Computed values

r2SCAN on HSE06 geometries predicts that Be on B's site next to C on N's site in h-BN in P63/mmc (at the measured lattice, charge +1, spin 1/2, about Cs symmetry, nucleus: B with 3 N at 1.44 to 1.46 Å, 1.46 Å from the atom with the most spin, mean of 2 alike, the higher in isotropic coupling's size of 2 such) (remark: in a test radical the isotropic part was over 25% off the all-electron value) has a ¹¹B Fermi contact term A_iso of -14.7 MHz and an A_dip(¹¹B) (A∥ = A_iso + 2A_dip) of 3.16 MHz.